First-principles data

DFT-r2SCAN run on InGaZnO4 in a low-density amorphous state at 5.24 g/cm³, O atom (of a hydroxyl; neighbours Ga at 1.96 Å (which has 5 O), Zn at 1.98 Å (4 O); H at 0.968 Å; 0.97 Å from the defect) at interstitial H (charge -1; as a hydroxyl; nearest metals Ga at 2.4 Å, Zn at 2.5 Å, Ga at 3.1 Å, Ga at 3.6 Å and Zn at 3.6 Å) (remark: not checked against measurements; a learned potential made the glass; it may ionize in a larger cell; metals trap two of the electrons, and in HSE06 such forms are almost never as stable as charge +1; includes a lasting rearrangement of the glass; without the cell's charged background, about 0.2 eV higher per unit of positive charge; with the core hole its sign may differ) finished: initial-state ΔBE(O 1s) vs. the O mean in the defect-free film = 0.26 eV, initial-state O 1s core-level binding energy shift relative to the same atom in the defect-free structure = 0.71 eV
r²SCAN+rVV10 run on otherwise H-covered 4H-SiC(0001) with bilayer steps, reaction SiH3Cl(g) → SiH3* + Cl* (dissociative adsorption; SiH3 goes to the C atom and Cl to the Si atom) at an atom of a step's edge and a top atom bonded to it (bare C and bare Si), 2.62 nm² cell (remark: this method missed its lab check on barriers; no saddle was found; the barrier from the intact adsorbed state is unknown) finished: forward barrier from the beginning of the reaction path = 0.00 eV
r²SCAN + dilute-defect thermodynamics run on TiSi in Pnma, 0.2 at.% excess Si (remark: this method missed its lab check on diffusion in compounds; a lower path may exist) finished: Ea = E_f + Em for diffusion along [100] mediated by Si antisite-vacancy pairs at 300 °C, effective value = 3.51 eV
ωB97M-V/SMD//B3LYP-D4 with 12 explicit outer waters run on the aqueous equilibrium [MoF5(H2O)] + F⁻ ⇌ [MoF6]⁻ + H2O (remark: this method missed its lab check; the method's mean absolute error on like measurements is 1.8 log units) finished: log stability constant (log₁₀ K) at 25 °C = 2.7, standard molar Gibbs energy of reaction at 25 °C = -15.4 kJ/mol
rev-vdW-DF2 run on SiF3 adsorbed on Si-terminated MnP-type RhSi(011) (axes b < a < c) (remark: this method missed its lab check) finished: energy of formation from HF(g), SiH4(g) and H2(g) = -4.81 eV
B3LYP-D4/C-PCM with 12 explicit outer waters run on [ZrCl6]2− in water, octahedral, singlet finished: mean distance from zirconium to the coordinated chlorine atoms = 2.498 Å, number of hydrogen bonds donated to outer-sphere water molecules = 0.00, number of hydrogen bonds donated to the solute by outer-shell water molecules = 5
r²SCAN+rVV10 run on otherwise H-terminated Si(110), band of the Si-H stretch of SiH bonded to Si (one mode per cell) at the reacting site after the step SiH3* → SiH* + H2(g) (at two bonded surface atoms (Si-SiH3 and Si-H)), 1.3 nm² cell (remark: not checked against measurements; this method's intensities are noisy on Si and Ge, and weak ones by twofold or more; the product may have lower forms) finished: infrared intensity I⊥ (per cell, field perpendicular to the surface plane) = 4.8 km/mol
DFT-r2SCAN run on amorphous InGaZnO_x (In/Ga/Zn molar ratio 1/1/4), O atom (bonded to 3 In and 1 Zn; 2.74 Å from the defect) at an O vacancy holding one H (charge -1; as H on metal; the missing O was bonded to 1 In and 3 Zn; nearest metals Zn at 1.6 Å, Zn at 1.8 Å, In at 2.0 Å, Zn at 2.1 Å and Zn at 3.5 Å) (remark: such values missed their lab check; a learned potential made the glass; it may ionize in a larger cell; metals trap two of the electrons, and in HSE06 such forms are almost never as stable as charge +1) finished: oxygen-17 quadrupolar coupling C_Q = 2.03 MHz, electric field gradient asymmetry parameter = 0.81